Formula; Symmetry; Case; Functional; Remark; Surface energy [J/m²]
InGaAlN3; P21; (100) surface, 14.7 Å film; SevenNet-l3i5 (machine-learned potential); -; 1.41
RuCoAl2; P21; (001) surface, 9.3 Å film; LDA; -; 2.64
(1 1 0)-oriented ClCsITl surface; P4mm; 10.6 Å thick layer; PBE; -; 0.07
(0001)-oriented hexagonal sodium antimonide surface; -; 14.3 Å thick layer; PET-OMat-S (machine-learned potential); -; 0.25
NiMn; R-3m; (10-10) surface, 4.9 Å film; r2SCAN; doubtful; 3.01
(1 0 0)-oriented ordered Ta0.5Nb0.5N surface; Imm2; 7.3 Å thick layer; PBEsol; -; 3.32
(0 0 1)-oriented gamma-CuTi surface; -; 17.5 Å thick layer; PBEsol; -; 2.72
(1 0 1)-oriented Ni2Se2Tl surface; I4/mmm; 11.0 Å thick layer; PBEsol; -; 0.47
Ni2MnIn; Fm-3m; (110) surface, 6.4 Å film; PW91; doubtful: it includes the strain energy of another functional's geometry; 1.31
(1 1 0)-oriented gallium antimonide surface; -; 4.3 Å thick layer; PBEsol; -; 0.47
(0 1 0)-oriented HfO4Sn surface; P21/c; 4.8 Å thick layer; r2SCAN; -; 1.49
(10-11)-oriented IrPd surface; R-3m; 7.1 Å thick layer; PET-OMat-S (machine-learned potential); -; 1.85